orthorhombic V₂TiMoO₈ [Immm, orthorhombic], N_O center (next to 1 Mo, 1 Ti and 1 V), 1 of 24 replaced
functional: r2SCAN
lattice constant a: 5.873 Å
lattice constant b: 6.479 Å
lattice constant c: 6.569 Å
mean distance from the doped site to its 3 nearest neighbours: 1.963 Å
change in volume per atom: 0.622 %

orthorhombic Ag₂BiSbSe₄ [Imma, orthorhombic], As_Se center (next to 3 Ag, 1 Bi and 2 Sb), 1 of 16 replaced
functional: PET-OMat-S (machine-learned potential)
substitution energy: 0.79 eV